DFT (PBEsol) run on CdPb₂SeTe₂ (P3m1) finished: E_form = -0.24 eV/atom
DFT-LDA run on TiSi₃C₄ (P4̄m2) (remark: doubtful: it includes the strain energy of another functional's geometry) finished: E_form = -0.16 eV/atom
PBE+D3(BJ) run on ordered WS₁.₅Te₀.₅ (P3̄m1) finished: E_form = -0.67 eV/atom
DFT-LDA run on Hf₃Si₄Ge₇ (Cm) (remark: doubtful: it includes the strain energy of another functional's geometry) finished: E_form = -0.05 eV/atom
SevenNet-0 (machine-learned potential) run on PdGe (P2₁3) finished: E_form = -0.42 eV/atom
DFT (PBE) run on CuBiH₄ (R3̄m) finished: E_form = 0.58 eV/atom
DFT-LDA run on In2CoF4 (I4/mmm) (remark: doubtful: it includes the strain energy of another functional's geometry) finished: E_form = -1.67 eV/atom
r2SCAN+rVV10 run on ordered GeS₀.₂₅Se₀.₇₅ (Imma) (remark: doubtful: it includes the strain energy of another functional's geometry) finished: E_form = -0.17 eV/atom
DFT (PBEsol) run on Ti₃VO₈ (C2/m) finished: E_form = -2.94 eV/atom
DFT (PBE) run on PtNi3 (P2/m) finished: E_form = 0.05 eV/atom
MACE-MPA-0 (machine-learned potential) run on ordered Sn₀.₅Si₀.₅Pb₂ (P3m1) finished: E_form = 0.31 eV/atom
DFT (PBEsol) run on PdNi₅ (R32), moments aligned ferromagnetically (remark: doubtful: it includes the strain energy of another functional's geometry) finished: E_form = 0.08 eV/atom
PET-MAD-S 1.6+D3(BJ) (machine-learned potential) run on 21R-SiC (R3m) finished: E_form = -0.36 eV/atom; vs observed: SiC (β, cubic, F-43m): formation enthalpy -65.3 kJ/mol (298 K)
DFT (PBE) run on Co3Ni2Si10 (Immm) finished: E_form = -0.45 eV/atom
PBE+D3 run on Ba3AsBi (P63/mmc) (remark: doubtful: it includes the strain energy of another functional's geometry) finished: E_form = -0.88 eV/atom
vdW-DF-C09 run on orthorhombic GeS (Pnma) finished: E_form = -0.56 eV/atom; vs observed: formation enthalpy -69 kJ/mol (298 K)
MACE-MPA-0 (machine-learned potential) run on BaZnAsI (Pmm2) finished: E_form = -0.84 eV/atom
PBEsol+SOC run on CdSbSnBr (Pmmn) (remark: doubtful: it includes the strain energy of another functional's geometry) finished: E_form = -0.25 eV/atom
SevenNet-0 (machine-learned potential) run on Zr₆Au₂Cu (C2/m) finished: E_form = -0.31 eV/atom
optB88-vdW run on TiTaO₄ (Cmmm) (remark: doubtful: it includes the strain energy of another functional's geometry) finished: E_form = -3.20 eV/atom
r2SCAN+rVV10 run on Ge₃C₂ (Imm2) (remark: doubtful: it includes the strain energy of another functional's geometry) finished: E_form = 0.75 eV/atom
SevenNet-l3i5 (machine-learned potential) run on TiSi₂O₆ (C2) finished: E_form = -2.86 eV/atom
r2SCAN meta-GGA run on BaAu₂Se₂ (I4/mmm) finished: E_form = -0.76 eV/atom
PET-MAD-S 1.6 (machine-learned potential) run on TiPtS2Se2 (P2/m) (remark: doubtful: it includes the strain energy of another functional's geometry) finished: E_form = -0.86 eV/atom